Computed values

| Formula | Space group | System | Method | Remark | Energy relative to the Pnma structure [meV/atom] |
|---|---|---|---|---|---|
| titanium palladium germanide (TiPdGe) | P-6m2 | - | OFR2 | doubtful: it includes the strain energy of another functional's geometry | 78.13 |
| CO2 | Pnma | started as Pna21 | SCAN+rVV10 | - | 0.00 |
| ZrGe | F-43m | - | RPA@r2SCAN | - | 1139 |
| 1T-HfSe2 | - | - | WC | doubtful: it includes the strain energy of another functional's geometry | -179.1 |
| tantalum cobalt silicide (TaCoSi) | F-43m | - | TPSS | doubtful: it includes the strain energy of another functional's geometry | 155.0 |
| sodium titanium oxide (NaTi2O4) | Imm2 | - | LAK | doubtful: it includes the strain energy of another functional's geometry | 127.2 |
| iridium germanide (IrGe) | F-43m | - | RPA@r2SCAN | - | 621.1 |
| tin chloride (SnCl2) | P-3m1 | - | r2SCAN+rVV10 | - | 100.4 |
| CSe2 | P-3m1 | - | PET-OMat-S (machine-learned potential) | doubtful: it includes the strain energy of another functional's geometry | 660.6 |
| HgO | F-43m | - | RPA@r2SCAN | doubtful: it includes the strain energy of another functional's geometry | 165.3 |
| TlPbBr3 | R-3c | - | N12-SX | doubtful: it includes the strain energy of another functional's geometry | 18.95 |
| Ca-Cd compound CaCd | Fd-3m | - | WC | doubtful: it includes the strain energy of another functional's geometry | 60.01 |
| Sc-Pd-Ga compound ScPdGa | P63/mmc | - | LDA (VWN) | doubtful: it includes the strain energy of another functional's geometry | 7.20 |
| cubic CsPbBr3 | Pm-3m | - | TPSS | doubtful: it includes the strain energy of another functional's geometry | 3.85 |
| uranium antimonide (USb2) | P4/nmm | - | PET-OMat-S (machine-learned potential) | not the ground state | -33.48 |
| Ta-Rh compound TaRh2 | C2/m | - | OFR2 | doubtful: it includes the strain energy of another functional's geometry | 11.84 |
| WP | P63/mmc | - | MACE-MPA-0 (machine-learned potential) | - | 671.1 |
| δ-WN | P-6m2 | - | HSE03 | doubtful: it includes the strain energy of another functional's geometry | 132.5 |
| zirconium palladium silicide (ZrPdSi) | P63mc | - | DFT-HSE06 | doubtful: it includes the strain energy of another functional's geometry | 133.2 |
| tantalum platinum silicide (TaPtSi) | F-43m | - | WC | doubtful: it includes the strain energy of another functional's geometry | 415.8 |
| molybdenum cobalt silicide (MoCoSi) | P4/nmm | - | DFT (LDA) | doubtful: it includes the strain energy of another functional's geometry | 81.31 |
| titanium platinum silicide (TiPtSi) | P-62m | - | rev-vdW-DF2 | doubtful: it includes the strain energy of another functional's geometry | 43.07 |
| nickel germanide (Ni2Ge) | P4/nmm | - | PET-OMat-S (machine-learned potential) | - | 34.52 |
| Bi | Pnma | started as P21/m | RPA@r2SCAN | doubtful: it includes the strain energy of another functional's geometry | 0.25 |